Calculated properties

| formula | space group | system | functional | remark | result |
|---|---|---|---|---|---|
| TiCrN2 | P4/mmm | 3 + 3 superlattice | DFT-PBE | not the ground state | density of electronic states g(E) within roughly 0.4 eV on either side of the Fermi level 0.576 states/eV per atom; spin polarisation near the Fermi level 33.01 %; highest spin moment of any atom 2.440 Bohr magnetons |
| alpha-Sc | - | - | RPBE | - | density of electronic states g(E) within roughly 0.4 eV on either side of the Fermi level 1.757 states/eV per atom |
| trigonal Nb1 S3 Se2 Ta2 Te3 W1 | P3m1 | 2 + 2 superlattice | DFT-r2SCAN | - | density of electronic states g(E) within roughly 0.4 eV on either side of the Fermi level 0.586 states/eV per atom |
| A15 Mo3Ge | - | - | DFT (LDA) | - | density of electronic states g(E) within roughly 0.4 eV on either side of the Fermi level 0.467 states/eV per atom |
| trigonal Cr1 Hf2 N4 Ti1 | P-3m1 | 1 + 1 superlattice | DFT-r2SCAN | - | density of electronic states g(E) within roughly 0.4 eV on either side of the Fermi level 0.313 states/eV per atom; spin polarisation near the Fermi level 6.94 %; highest spin moment of any atom 2.562 Bohr magnetons |
| Ru2NiPtGeSi3 | Pm | 2 + 2 superlattice | revPBE | - | density of electronic states g(E) within roughly 0.4 eV on either side of the Fermi level 0.292 states/eV per atom |
| monoclinic Ag1 Co1 Cu1 Ni1 Sn4 | Pm | 2 + 2 superlattice | DFT-PBE | doubtful: the k-mesh, or the interpolation on it, may be too coarse | density of electronic states g(E) within roughly 0.4 eV on either side of the Fermi level 0.582 states/eV per atom |
| BaTaO3 | Pm-3m | - | DFT-r2SCAN | doubtful | density of electronic states g(E) within roughly 0.4 eV on either side of the Fermi level 0.230 states/eV per atom |
| hexagonal Br3 Cl3 Hf1 Zr1 | P-62m | 2 + 2 superlattice | PBE+D3(BJ) | doubtful | density of electronic states g(E) within roughly 0.4 eV on either side of the Fermi level 0.294 states/eV per atom |
| rutile VO2 | P42/mnm | - | DFT-r2SCAN | - | density of electronic states g(E) within roughly 0.4 eV on either side of the Fermi level 0.448 states/eV per atom; spin polarisation near the Fermi level 99.20 %; highest spin moment of any atom 1.107 Bohr magnetons |
| tetragonal Al2 Fe4 V1 W1 | P4/mmm | 1 + 1 superlattice | DFT-PBEsol | doubtful | density of electronic states g(E) within roughly 0.4 eV on either side of the Fermi level 0.589 states/eV per atom; spin polarisation near the Fermi level 33.07 % |
| orthorhombic Cd2 Pt1 Zn1 | Pmm2 | - | DFT-r2SCAN | - | density of electronic states g(E) within roughly 0.4 eV on either side of the Fermi level 0.315 states/eV per atom |